compound, space group, system, measured, method, E_onset (α = 10 μm⁻¹) [eV], spectral reflectance at 589 nm [%], refractive index at 589 nm, extinction coefficient κ (λ = 589 nm), refractive index at 193 nm, extinction coefficient κ (λ = 193 nm)
ZrSeTe, I212121, uniaxially strained by +1% along [010], -, mBJ, 2.012, 30.20, 3.347, 0.532, 1.268, 1.193
TiPb4Ba2O8, I4/mmm, -, -, HSE, 2.751, 22.79, 2.819, 0.144, 1.890, 1.350
AlGa2B2N5, Imm2, sheared by +5.4% between the [010] and [001] axes, -, GGA-PBEsol, 4.366, 17.24, 2.420, 0.000, 3.009, 0.844
TiCaBr6, R-3, -, -, HLE17, 1.625, 24.12, 2.039, 1.230, 1.671, 0.571
YSiO, R-3m, -, -, GW (G₀W₀@r²SCAN), 2.321, 31.86, 3.585, 0.152, 1.465, 1.601
Al5InAs4P2, P3m1, -, -, r²SCAN, 3.148, 27.97, 3.245, 0.002, 1.487, 2.824
Cs2CdSbH, P21/m, -, -, HSE, 2.219, 27.68, 3.213, 0.147, 1.496, 1.359
CdI3, C2, +1.6% biaxial strain in the (100) plane, -, mBEEF, 2.594, 18.49, 2.509, 0.000, 2.111, 0.543
CaPb4Te5, I4/m, -, -, r²SCAN, 1.748, 58.58, 6.332, 2.718, 0.880, 1.543
GeSe2, P41212, sheared by +3% between the [100] and [001] axes, "unstrained GeSe2 (phase not stated): refractive index 3.32 (at 589 nm, greatest principal value)", SCAN, 2.086, 34.91, 3.811, 0.524, 1.943, 1.835
SnSeTe, I212121, -, -, B1WC, 2.523, 26.82, 3.148, 0.005, 1.915, 1.931
SrO2, Pnma, biaxially strained by -0.8% in the (001) plane, -, GGA-PBEsol, 5.548, 8.003, 1.789, 0.000, 2.088, 0.227
ordered Mg0.8Hg0.2S, R-3m, -, -, revTPSS, 2.777, 24.67, 2.973, 0.039, 2.291, 1.998
AlSeCl, Pmmn, -, -, HSE06+D3, 4.384, 15.48, 2.297, 0.000, 2.271, 0.767
LaCuSe2, P63/mmc, -, -, DD-RSH-CAM, 4.130, 14.37, 2.221, 0.000, 2.296, 1.410
Ta2O5, C2/m, +1.5% shear strain between [001] and [010], "unstrained Ta2O5 (phase not stated): refractive index 2.24 (single crystal, at 514.5 nm)", GGA-PBEsol, 3.751, 12.98, 2.126, 0.000, 1.922, 1.259
CdMg2O3, P2/m, -, -, HSE, 4.524, 9.175, 1.869, 0.000, 2.096, 0.450
InGa6P4Sb3, Cm, +1.5% uniaxial strain along [010], -, GGA-PBEsol, 1.614, 43.99, 4.537, 1.320, 0.876, 2.462
TaLi7O6, R3, sheared by +0.75% between the [0001] and [11-20] axes, -, GGA-PBEsol, 4.730, 11.27, 2.010, 0.000, 1.610, 0.884
TiSnCl6, Fm-3m, -, -, HSE, 3.297, 15.03, 2.266, 0.000, 1.838, 0.935
chalcopyrite-type SnZnP2, -, biaxially strained by +2% in the (001) plane, -, MGGAC, 2.732, 29.42, 3.367, 0.102, 1.665, 2.550
InNa5F8, R-3m, initial symmetry C2/m, -, sX-LDA, 8.673, 1.736, 1.304, 0.000, 1.392, 0.000
SnZnY2O6, C2/m, P = 2.5 GPa, -, r²SCAN, 5.133, 12.11, 2.067, 0.000, 2.742, 0.812
CdBa2Se2F2, P-4m2, -, -, TASK, 4.300, 11.87, 2.051, 0.000, 2.063, 0.970
NiAs-type BaO, -, biaxially strained by -2.4% in the (11-20) plane, "unstrained BaO (Fm-3m): refractive index 1.98 (at 589 nm, made by fusion)", r²SCAN, 4.116, 13.55, 2.165, 0.000, 2.292, 0.937
PbGe2SSe2, Imm2, P = 2 GPa, -, r²SCANh, 1.550, 50.69, 5.306, 1.812, 1.065, 2.111
skippenite (Bi2Se2Te), R-3m, +1.2% uniaxial strain along [0001], -, rev-vdW-DF2, 1.144, 66.82, 5.301, 4.919, 1.111, 1.108
HfK2HF5, Amm2, P = 4 GPa, -, GGA-PBEsol, 5.393, 6.465, 1.682, 0.000, 1.466, 0.216
hexagonal LiO, -, uniaxially strained by +1.5% along [1-100], -, HSE, 6.987, 5.532, 1.615, 0.000, 1.783, 0.106
In3Sc4N7, I4/mmm, P = 12 GPa, -, GGA-PBEsol, 2.663, 29.20, 3.310, 0.352, 2.389, 1.578
Pb4CaSe5, I4/m, -, -, GGA-PBEsol, 1.396, 52.12, 5.513, 1.907, 0.847, 1.826
RuO4, C2/c, uniaxially strained by -1.5% along [100], -, rev-vdW-DF2, 2.531, 26.44, 3.117, 0.000, 1.736, 0.817